DFT results

When IrSbTe [Pmn2_1, No. 31] is calculated with AM05, the calculated energy gap is 0.00 eV.

When the Rh-Co-Pd compound RhCo6Pd [P-6m2, No. 187] is calculated with optB86b-vdW, the net magnetic moment μ is 1.40 μB per atom.